Within PBE, tetragonal Hf5CrSb9 (space group P4/n) is found to have a magnetization M of 0.00 μB/atom.